Calculated properties

Calculations on gaseous NbF5(OH2) (name: aquapentafluoroniobium) with ωB97X-D3(BJ) yield a shortest distance from the central niobium atom to a ligand fluorine atom of 1.832 Å, a largest Nb–F separation between centre and ligand of 1.880 Å, a Nb–O distance of 2.294 Å, a θ_min(F–Nb–F) of 88 °, a widest F–Nb–F angle of 168 ° and a θ_min(F–Nb–O) of 76 °.